Computed values

compound, system, method, remark, "E(+5/+3) − E_V, with E_V of amorphous InGaZnO4 [eV]"
"C replacing O, plus added F, near the interface of an amorphous SiO2 layer on amorphous InGaZnO4", "d_int = 5.4 Å (in a-InGaZnO4, from interface #1)", TASK, one site in one model; the glass itself may hold the carrier; includes a wider rearrangement of the stack; an unsure charge correction; the same calculation in HSE06 missed its lab check, 1.90